Calculated properties

RPBE predicts that NiPtFe2 in Pmmm has a magnetization M of 1.71 μB/atom.
GGA-PBEsol predicts that SnMg2Se3 in Immm (remark: doubtful) has a static relative permittivity of 47.2.
rev-vdW-DF2 gives Pb2CGe in P-4m2 a DOS within ~0.2 eV of EF of 0.364 states/eV per atom and a mean carrier speed at the Fermi energy of 4.137 10⁵ m/s.
r²SCAN gives Ba2TiVO6 in P4/mmm (+3% uniaxial strain along [001], other dimensions held) a magnetization M of 0.10 μB/atom.
HSE06@PBE gives PbHgSSe in R3m a computed minimum direct band gap of 1.211 eV.
r²SCAN predicts that Ta2Co2Mn2O9 in P-3c1 has a maximum local spin moment of 4.530 Bohr magnetons.
GGA-PBE gives Co3NiSi8 in Cmmm a maximum first-shell Co–neighbour separation r_max of 2.328 Å.
LDA predicts that Na6SbBi in P-6m2 has a ΔHf of -0.46 eV/atom.